{"formula": "Al₃AsP₂", "sg": "P3m1, No. 156", "xc": "DFT-PBEsol", "lowest ω_opt(Γ) (< 0 if imaginary) [cm-1]": 74.98, "orientationally averaged electronic relative permittivity εr,∞": 8.709, "directionally averaged long-wavelength refractive index": 2.951, "birefringence Δn (ne − no)": -0.003}
{"formula": "Pb₃Sn₂ZnS₆", "sg": "P4mm, No. 99", "case": "at a pressure of 0.5 GPa", "xc": "DFT-r2SCAN", "mean atomic volume [Å³ per atom]": 25}
{"formula": "Ta₃VN₄O₄", "sg": "Cm, No. 8", "xc": "DFT-PBE", "calculated minimum direct energy gap [eV]": 1.320}
{"formula": "ordered Sn₀.₅Ge₀.₅O", "sg": "Cmc2₁, No. 36", "xc": "GW (G0W0@PBE)", "calculated minimum direct energy gap [eV]": 2.677}